First-principles data

Within PBEsol ΔSCF on r²SCAN geometries, a fluorine divacancy (v_{F}–v_{F}) in fluorite CaF₂ (charge 0, atom: Ca with 6 F at 2.34 to 2.35 Å, 2.4 Å from the defect) (remark: such values missed their lab check, which had only other elements; less sure, as charge may have moved towards the hole) is found to have a Ca 2p core-level binding energy shift from the defect-free crystal of -1.44 eV.

the reaction Ni(Cp)* + H* → Ni* + CpH* on Ni(111) was studied in harmonic transition-state theory on optB88-vdW//rev-vdW-DF2 (remark: the same calculation in rev-vdW-DF2 missed its lab check on barriers; the saddle is only one stage's, and another may be higher; DFT didn't follow the whole path), where its lg(kf/s⁻¹) at 200 °C, site-normalised, unit coverages equals -0.9, its lg(kf/s⁻¹) at 300 °C, site-normalised, unit coverages equals 1.4, its lg(kf/s⁻¹) at 400 °C, site-normalised, unit coverages equals 3.0 and its log₁₀(k_−1/s⁻¹), reverse step, per site with θ = 1 for each reacting adsorbate, T = 300 °C equals 9.5.

Within HSE06 on r²SCAN geometries, a Ga atom (bonded to 4 O at 1.79 to 1.91 Å) in amorphous form of Ga₂O₃ (quenched, defect-free, sample ID 8) (remark: such values missed their lab check; a learned potential made the glass) is found to have a ⁷¹Ga C_Q of 20.6 MHz.

SiN(CH₃)₂ on Si-precovered (14.4 Si/nm²) Ru/Si-terminated CsCl-type RuSi(110) (supercell area of 0.97 nm²) was studied in rev-vdW-DF2 (remark: the surface itself rearranges), where its d_min(Si_ads-Si_surf) equals 2.29 Å, its internal C-N bond length of the adsorbate equals 1.46 Å and its internal N-Si bond length of the adsorbate equals 1.73 Å.

the wet-etch step in which aqueous OH⁻ and N(CH₃)₄⁺ together break the Ge-Si bond of the SiGe model GeH(SiH₃)(OH)-SiH₃ (reactants plus 3 explicit H2O, preformed etchant complex conc. 1 M, direct non-adduct route) was studied in LC-ωPBE-D3(BJ)/SMD//B3LYP-D4 (remark: this method missed its lab check; ωB97M-V's barriers for Ge and SiGe are far above those from measured etch rates), where its free energy of activation ΔG_act (25 °C, max. rise from reactants or any prior minimum) equals 95.7 kJ/mol and its base-10 logarithm of the per-bond Eyring rate in s⁻¹ at 25 °C and a pre-associated etchant concentration of 1 mol L⁻¹ equals -4.0.

Within hybrid DFT (HSE06), a N–N defect pair (N_{O}–N_{O}) in hexagonal La₂O₃ (charge +1, spin 1/2, on the O site with 6 La at a mean 2.73 Å and the O site with 4 La at a mean 2.39 Å, about Cs symmetry, nucleus: O with 4 La at 2.36 to 2.46 Å, 4.8 Å from the atom with the most spin) (remark: this charge is never the stable one) is found to have a ¹⁷O HFC principal value Aii (lowest in magnitude) of -2.37 MHz, a principal component of A(¹⁷O) with the second-largest magnitude of -2.42 MHz, a ¹⁷O HFC principal value Aii (greatest in magnitude) of -4.91 MHz and a core contribution to the ¹⁷O Fermi contact term of 0.61 MHz.

Within optB88-vdW on rev-vdW-DF2 geometries, an ordered monolayer of the amine C4H11N (R-NH2 → RNH2*, R = butyl) on adsorbate-free rutile-type SnO₂(110) (coverage 4.66 molecules nm⁻², 2 per surface cell) (remark: not checked against measurements; sensitive to the slab's thickness; not every molecule is bonded to the surface) is found to have an energy change per molecule on reaction of the gas with the uncoated surface (negative if energy is released) of -1.73 eV.

A H–vacancy defect pair (Hᵢ–v_{Si}) in beta-Si₃N₄ [P6₃/m, #176] (M_tot = 0 μ_B at q = -1, M_tot = 1 μ_B at q = -2, metastable state at q = -1) was studied in hybrid DFT (HSE06) (remark: a lower electronic state was found; one charge is never the lowest (negative U)), where its mass-weighted displacement ΔQ between charge states -1 and -2 equals 0.71 amu^½ Å and its ΔR_max between charge states -1 and -2 equals 0.09 Å.

Within ωB97M-V//ωB97X-D3(BJ), the gas-phase ion-pair formation e⁻ + PH2(NMe2) → PH2⁻ + NMe2⁺ (rearranged) + e⁻ (remark: not checked against measurements) is found to have a thermodynamic threshold (T = 0 K) of 7.36 eV.

A vacancy–Ga defect pair (v_{Al}–Ga_{Al}) in Al1 N1 (charge -2, spin 1/2, about Cs symmetry, nucleus: N with 2 Al at 1.86 Å and 1 Ga at 1.92 Å, with the most spin) was studied in hybrid DFT (HSE06), where its principal component of A(¹⁴N) with the smallest absolute value equals -3.82 MHz, its ¹⁴N A-tensor eigenvalue of intermediate magnitude equals -4.50 MHz, its ¹⁴N hyperfine A-tensor eigenvalue with the largest absolute value equals 108 MHz and its core contribution to A_iso(¹⁴N) equals -37.4 MHz.

an adlayer of NH₂ on Al/Cu-terminated η2-CuAl(001) (axes b < c < a) (supercell area of 1.23 nm²) was studied in rev-vdW-DF2 (remark: the surface itself rearranges; at best metastable in rev-vdW-DF2; may be far too high, as forms that rebuild the surface were set aside), where its WF at 9.7 per nm² equals 2.55 eV and its average net Bader charge on each adsorbate at 9.7 nm^-2 equals -0.82 e.

A Ti–Sc defect pair (Ti_{Hf}–Sc_{Hf}) in ferroelectric orthorhombic HfO₂ (charge 0, spin 1/2, about C1 symmetry, nucleus: O with 3 Hf at 2.02 to 2.20 Å, 2.59 Å from the atom with the most spin) was studied in hybrid DFT (HSE06) (remark: a lower, rearranged state exists; the electron may be partly the host's own), where its ¹⁷O HFC principal value Aii (lowest in magnitude) equals -0.64 MHz, its principal component of A(¹⁷O) with the second-largest magnitude equals -0.84 MHz, its ¹⁷O HFC principal value Aii (greatest in magnitude) equals -35.8 MHz and its core contribution to the ¹⁷O Fermi contact term equals 9.72 MHz.

Within PBEsol on HSE06 geometries, a vacancy–B defect pair (v_{O}–B_{Si}) in zircon-type HfSiO₄ (charge +2, spin 1/2, about Cs symmetry, nucleus: Hf with 8 O at 2.10 to 2.26 Å, 4.15 Å from the atom with the most spin, mean of 2 alike) (remark: the isotropic part lacks core polarization) is found to have a ¹⁷⁷Hf isotropic hyperfine parameter a_iso of -1.97 MHz and a ¹⁷⁷Hf anisotropic hyperfine parameter b (A∥ = a + 2b) of 0.12 MHz.

2H-phase MoS₂ (P63/mmc) with 1.56% P-for-S substitution (dopant concentration 5.8×10²⁰ cm⁻³) (bulk layered compound, periodic impurities in the neutral charge state, lattice vectors from r2SCAN+rVV10 before doping, SOC off) was studied in LAK on r²SCAN+rVV10 geometries (remark: not checked against measurements), where its cell volume times rms matrix element of the dopant potential between valence states separated by 0.57 Å⁻¹ and lying 0.48 eV from the band edge equals 110 eV Å³.

polar orthorhombic (Pca21) ZrO₂ with Be on 3.12% of the cation sites and compensating vacancies on 1.56% of the O sites (biaxially strained (-2%) (001) film, single Zr₃₁BeO₆₃ SQS, coherent polarization reversal, O-crossing path through Pbcm (cation planes traversed)) was studied in DFT-PBEsol (remark: the same calculation in r2SCAN+rVV10 missed its lab check; real films switch at far lower fields), where its intrinsic coercive field from max. dE/dP along the path, forward switching equals 19.1 MV/cm and its intrinsic coercive field from the maximum slope of the switching path, backward equals 15.2 MV/cm.

An In atom (neighbours O at 2.11, 2.11, 2.14, 2.15 and 2.28 Å; nearest metal Zn at 3.05 Å; 2.43 Å from the defect) at an O vacancy (charge +2; the missing O was bonded to 2 In and 2 Zn; nearest metals In at 2.4 Å, In at 2.4 Å, Zn at 2.5 Å, Zn at 2.5 Å and Zn at 2.8 Å) in In-Zn-O in the amorphous phase (In:Zn at. ratio 1:2) was studied in r²SCAN ΔSCF (remark: not checked against measurements; a learned potential made the glass; includes a lasting rearrangement of the glass; without the cell's charged background, about 0.2 eV higher per unit of positive charge), where its indium 3d core-level binding energy minus its mean value in the film without defects equals 0.35 eV.